We ran GGA-PBEsol on the cesium rubidium sulfide CsRbS (F-43m) and found that its shear modulus (Hill average) is 6.56 GPa, its Young's modulus (Hill average) is 17.38 GPa, its elastic constant C11 is 29.06 GPa, its elastic constant C12 is 10.25 GPa and its elastic constant C44 is 5.14 GPa.